| formula | symmetry | functional | result |
|---|---|---|---|
| AlFe2NiTe2 | P63/mmc, No. 194 | r2SCAN meta-GGA | ρ × λ 46.9 10⁻¹⁶ Ω m²; resistivity–mean free path product along the most favorable axis 33.2 10⁻¹⁶ Ω m²; resistivity scaling figure of merit ρ0 × λ (worst axis) 272.3 10⁻¹⁶ Ω m²; spin polarization P of the electric current (P < 0 for minority spin) 0.00 % |
| O8Sr3Ti3 | Pmmm, No. 47 | r2SCAN meta-GGA | ρ × λ 32.3 10⁻¹⁶ Ω m²; resistivity–mean free path product along the most favorable axis 19.1 10⁻¹⁶ Ω m²; resistivity scaling figure of merit ρ0 × λ (worst axis) 74.7 10⁻¹⁶ Ω m²; spin polarization P of the electric current (P < 0 for minority spin) 26 % |
| PbSnSbO6 | P312 | r2SCAN meta-GGA | ρ × λ 27.8 10⁻¹⁶ Ω m²; resistivity–mean free path product along the most favorable axis 22.2 10⁻¹⁶ Ω m²; resistivity scaling figure of merit ρ0 × λ (worst axis) 31.8 10⁻¹⁶ Ω m²; spin polarization P of the electric current (P < 0 for minority spin) 0.00 % |
| As3Na5 | P4/mmm, No. 123 | r2SCAN meta-GGA | ρ × λ 17.1 10⁻¹⁶ Ω m²; resistivity–mean free path product along the most favorable axis 11.4 10⁻¹⁶ Ω m²; spin polarization P of the electric current (P < 0 for minority spin) 0.00 % |